Computed values

r²SCAN gives interstitial-type H defect near the interface of an orthorhombic HfO$_{2}$(100) layer on non-crystalline SiO$_{2}$ (2.8 Å into the amorphous SiO2 from interface 2, bonded to 1 O at charge +1, bonded to 1 Hf + 1 Si at charge -1, Fermi level at the VBM of orthorhombic HfO2, against H2 molecules) (remark: one site in one model; its depth differs with its charge; not checked against measurements) a defect formation energy in charge state +1 of -3.17 eV and a defect formation energy in charge state -1 of 3.80 eV.
HISS predicts that interstitial Cl near the interface of HfO2/SiO2 on Si(001) (model 2) (1.7 Å into the amorphous SiO2 from interface 4, the lower (001) face of Si against SiO2, bonded to 1 Si at charge +1, bonded to 1 Hf + 1 Si at charge -1, Fermi level at the VBM of Si, against Cl2 molecules) (remark: one site in one model; its rebonding leaves an atom further out short of a bond; not converged with the cell's size; not checked against measurements) has a defect formation energy in charge state +1 of -1.00 eV.
HISS predicts that O_i defect in amorphous In-Ga-Zn oxide, cation ratio In:Ga:Zn = 2:1:3 (at a site where it rests at charge 0 as a peroxide ion, with O bonded to Zn at 1.98 Å, Zn at 2.06 Å, Zn at 2.07 Å, and O bonded to Zn at 1.92 Å, In at 2.20 Å, Fermi level at the conduction band minimum, against ½O2) (remark: a learned potential made the glass; not checked against measurements, and a related check on crystals missed; a single hole may be bound too weakly; one site in one model) has a formation energy in charge state -1 of -0.21 eV.
HISS gives self-trapped holes (a peroxide at charge +2) in amorphous Ga-Zn oxide (Ga:Zn = 2:1) (within a few Å of an O site at E$_{V}$, initially d(O–Ga) = 1.82 Å and d(O–Zn) = 1.85, 1.91 Å, E$_{F}$ = E$_{C}$, vs. pristine film) (remark: a learned potential made the glass; not checked against measurements, and a related check on crystals missed; one site in one model) a formation energy in charge state +2 of 5.83 eV.
r²SCAN+rVV10//rev-vdW-DF2 gives SiH$_{3}$ on Cl-precovered Ir(111) (7.8 Cl/nm²) (lateral cell area: 1.03 nm²) (remark: the same calculation in rev-vdW-DF2 missed its lab check on clean surfaces; a bond is so stretched that an adsorbate may be little more than its pieces; the layer rearranges into a higher form than its reference, and a lower one may exist; an adsorbed state may be short-lived; the search may have missed a lower arrangement of the layer) a formation energy relative to SiH$_{4}$(g) and H$_{2}$(g) of -1.66 eV.
r²SCAN+rVV10//rev-vdW-DF2 gives atomic Al adsorbed on Al/Co-terminated CoAl(110) precovered with 14.3 Al per nm² (lateral cell area: 0.91 nm²) (remark: the same calculation in rev-vdW-DF2 missed its lab check on clean surfaces; the slab's lower magnetic state isn't used) a formation energy referenced to solid Al of 0.00 eV and a ΔΔE_ads vs. clean surface (positive = weaker binding) of 0.54 eV.
RPBE//rev-vdW-DF2 predicts that AlCl4 on aluminum-terminated D0₂₃-structured ZrAl3(110) (remark: the same calculation in rev-vdW-DF2 missed its lab check) has a formation energy relative to Al(s), HCl(g) and H$_{2}$(g) of -5.22 eV.
HISS gives Ga on the Si site near the interface of Si$_{4}$O$_{5}$N$_{2}$ on Si(001) (1.6 Å into the amorphous Si4O5N2 from interface 2, at a site bonded to 1 N + 3 O, Fermi level at the VBM of Si, against α-Ga and Si) (remark: one site in one model; a hybrid's energy for a metal is a doubtful reference; not checked against measurements) a defect formation energy in charge state -1 of 4.17 eV.
optB88-vdW//rev-vdW-DF2 gives SiH$_{2}$CH$_{3}$ on CO-covered, Si-terminated Mo$_{3}$Si(110) (CO coverage 3.0 nm⁻²) (lateral cell area: 1.35 nm²) (remark: the same calculation in rev-vdW-DF2 missed its lab check on clean surfaces) an energy of formation from CH$_{4}$(g), SiH$_{4}$(g) and H$_{2}$(g) of -0.96 eV and a ΔΔE_ads vs. clean surface (positive = weaker binding) of -0.06 eV.
RPBE//rev-vdW-DF2 predicts that CH$_{2}$NCH* on Al/Cu-terminated η2-CuAl(001), Miller indices in the b < c < a setting (remark: the same calculation in rev-vdW-DF2 missed its lab check) has an energy of formation from CH$_{4}$(g), NH$_{3}$(g) and H$_{2}$(g) of 3.15 eV.
HISS gives N_O near the a-Al$_{2}$O$_{3}$/a-InGaZn$_{4}$O$_{7}$ interface (5.2 Å into the amorphous Al2O3 from interface 1, at a site bonded to 3 Al, Fermi level at the VBM of amorphous InGaZn4O7, against N2 molecules and O2 molecules) (remark: one site in one model; not checked against measurements) a defect formation energy in charge state +1 of 2.47 eV, a defect formation energy in charge state 0 of 5.11 eV and a defect formation energy in charge state -1 of 7.74 eV.
HSE06 predicts that Hf on the Si site near the interface of HfO$_{2}$ on Si(001) (1.3 Å into the Si from interface 2, the lower (001) face of Si against HfO2, at a site bonded to 4 Si, Fermi level at the VBM of Si, against hcp Hf and Si) (remark: one site in one model; includes a wider rearrangement of the stack; not converged with the cell's size; its depth differs with its charge; a hybrid's energy for a metal is a doubtful reference; not checked against measurements) has a defect formation energy in charge state +2 of 0.83 eV.
r²SCAN+rVV10//rev-vdW-DF2 gives Al(CH3CH(CH2)CH3)2Cp adsorbed on Al/Ru-terminated RuAl(110) (remark: the same calculation in rev-vdW-DF2 missed its lab check; an adsorbate's ring lies on the surface, and has nearly left its metal; the slab's lower magnetic state isn't used) an E$_{form}$ vs. Al(CH$_{3}$CH(CH$_{2}$)CH$_{3}$)2Cp(g) of -3.86 eV and a formation energy relative to Al(s), CH$_{4}$(g) and H$_{2}$(g) of 8.40 eV.
HISS gives a Si vacancy near the interface between SiO$_{2}$ and relaxed Si$_{0.5}$Ge$_{0.5}$(001) (0.8 Å into the Si0.5Ge0.5 from interface 2, at a site bonded to 1 Ge + 2 O + 1 Si, Fermi level at the VBM of Si0.5Ge0.5, against Si) (remark: one site in one model; the defect moves or rebonds away from this site; not checked against measurements) a defect formation energy in charge state -1 of 3.58 eV and a defect formation energy in charge state -2 of 4.55 eV.
HSE06 gives V_N near the SiO$_{2}$/Al$_{0.25}$Ga$_{0.75}$N interface on the polar faces of Al$_{0.25}$Ga$_{0.75}$N (3.9 Å into the Al0.25Ga0.75N from interface 1, the metal face, (0001), of Al0.25Ga0.75N against SiO2, at a site bonded to 2 Al + 2 Ga, Fermi level at the VBM of Al0.25Ga0.75N, against N2 molecules) (remark: one site in one model; includes a wider rearrangement of the stack; not checked against measurements) a defect formation energy in charge state +2 of 1.01 eV, a defect formation energy in charge state +1 of 1.57 eV and a defect formation energy in charge state 0 of 4.82 eV.
rev-vdW-DF2 predicts that CH$_{3}$N(CH)CHCH on the mixed cobalt/silicon-terminated CoSi$_{2}$ (110) surface (remark: this method missed its lab check) has an energy of formation from CH$_{4}$(g), NH$_{3}$(g) and H$_{2}$(g) of 3.82 eV.
RPBE//rev-vdW-DF2 predicts that the AlCl2 adsorbate on Rh(100) (remark: the same calculation in rev-vdW-DF2 missed its lab check; some starts fell apart, so it may be short-lived) has a formation energy relative to Al(s), HCl(g) and H$_{2}$(g) of -3.48 eV.
HSE06 gives nitrogen vacancy near the SiO$_{2}$/GaN(1$\bar{1}$00) interface (0.5 Å into the GaN from interface 1, at a site bonded to 3 Ga + 1 Si, Fermi level at the VBM of GaN, against N2 molecules) (remark: one site in one model; the defect moves or rebonds away from this site; includes a wider rearrangement of the stack; not checked against measurements) a defect formation energy in charge state +3 of -2.50 eV.
HSE06 predicts that oxygen vacancy near the interface of germanium (001) with GeO$_{2}$ (in a-GeO$_{2}$ 2.7 Å from interface 1, at a site bound to 2 Ge, Fermi energy at the Ge valence-band edge, against the isolated O$_{2}$ molecule) (remark: one site in one model; includes a wider rearrangement of the stack; its rebonding leaves an atom further out short of a bond; not converged with the cell's size; not checked against measurements) has a defect formation energy in charge state -2 of 4.78 eV.
optB88-vdW//rev-vdW-DF2 predicts that OH adsorbed on the Mo(110) surface precovered with 10.7 × 10^14 CO/cm² (lateral cell area: 1.12 nm²) (remark: the same calculation in rev-vdW-DF2 missed its lab check on clean surfaces) has a formation energy relative to H$_{2}$O(g) and H$_{2}$(g) of -0.87 eV and a ΔΔE_ads vs. clean surface (positive = weaker binding) of 0.59 eV.
rev-vdW-DF2 predicts that Al(Me-amd)Cl adsorbed on Al-terminated NiAl(100) (Me-amd: N,N'-dimethylacetamidinate) (remark: this method missed its lab check) has an E$_{form}$ (ref. Al(s), CH$_{4}$(g), NH$_{3}$(g), HCl(g), H$_{2}$(g)) of -0.60 eV.
r²SCAN+rVV10//rev-vdW-DF2 gives NH$_{2}$ coadsorbed with EtCp on Ru(10$\bar{1}$5) (EtCp preadsorbed at 1.8 nm⁻²) (lateral cell area: 1.69 nm²) (remark: the same calculation in rev-vdW-DF2 missed its lab check on clean surfaces) a formation energy relative to NH$_{3}$(g) and H$_{2}$(g) of -1.23 eV.
rev-vdW-DF2 predicts that NiCl adsorbed on the (111) face of NiSi terminated by both nickel and silicon and already bearing 2.6 silicon adatoms per square nanometer (lateral cell area: 1.16 nm²) (remark: this method missed its lab check on clean surfaces) has a formation energy relative to Ni(s), HCl(g) and H$_{2}$(g) of -1.55 eV and a ΔΔE_ads vs. clean surface (positive = weaker binding) of 0.35 eV.
r²SCAN gives interstitial H near the Si$_{3}$N$_{4}$/GaN interfaces on both polar faces (2.3 Å into the GaN from interface 1, the Ga face, (0001), of GaN against Si3N4, bonded to 1 N at charge +1, bonded to 2 Ga at charge -1, Fermi level at the VBM of GaN, against H2 molecules) (remark: one site in one model; not checked against measurements) a defect formation energy in charge state +1 of -0.20 eV, a defect formation energy in charge state 0 of 2.87 eV and a defect formation energy in charge state -1 of 4.23 eV.